DFT results

With r2SCAN ΔSCF on r2SCAN+rVV10 geometries, we obtain for a C atom (in a molecule with no bond to the surface; bonded to 3 H and Si; one of 3 alike) of intact adsorbed SiMe3(OMe) on α-cristobalite SiO2(101) surface with 4.9 single silanol groups per nm² (coverage 0.61 per nm²) (remark: not checked against measurements) a core-level C 1s binding-energy shift (relative to C bonded to 3 H and Si in gaseous SiMe3(OMe)) of -0.06 eV, an initial-state part of the C 1s shift (relative to C bonded to 3 H and Si in gaseous SiMe3(OMe)) of 0.59 eV and a final-state (screening) part of the C 1s shift (relative to C bonded to 3 H and Si in gaseous SiMe3(OMe)) of -0.65 eV. With RPBE ΔSCF on r2SCAN+rVV10 geometries, we obtain for a C atom (bonded to 3 H and C) of intact adsorbed EtCOOH on bare TiN(100) surface (coverage 0.86 per nm²) (remark: not checked against measurements; at best metastable, as a reacted form is lower; the hole is probably overscreened in this small cell; a charge-transfer final state, so the main line may lie higher) a binding-energy shift of the C 1s photoelectron peak, vacuum-referenced by adding the adsorbate-free surface's work function, relative to C attached to 3 H and one C in gas-phase propanoic acid of -1.67 eV. Calculations on a C atom (in C8H12Pt; bonded to H, 2 C and Pt) of reacted Pt(MeCp)Me3 (split into C8H12Pt (on Al and Ru), CH3 (on Al and Ru) and H (on Ru)) on bare RuAl(110) surface (coverage 1.00 per nm²) with RPBE ΔSCF on r2SCAN+rVV10 geometries (remark: not checked against measurements; other products may be lower) yield a core-level C 1s binding-energy shift (relative to C bonded to H, 2 C and Pt in gaseous Pt(MeCp)Me3, 1.41, 1.43 and 2.33 Å from its heavy neighbours, after adding the adsorbate-free surface's work function) of -1.55 eV. Calculations on a C atom (bonded to 3 H and C; one of 2 alike) of intact adsorbed acetylacetone (enol) on hydroxylated monoclinic ZrO2(-111), with 4.5 bridging OH per nm² (coverage 0.75 per nm²) with HSE06 ΔSCF on r2SCAN+rVV10 geometries (remark: not checked against measurements; at best metastable, as a reacted form is lower; a bond of the surface opens) yield a C 1s CLS (zero at C attached to 3 H and C in gas-phase acacH, with a heavy-atom bond length of 1.50 Å) of -1.15 eV.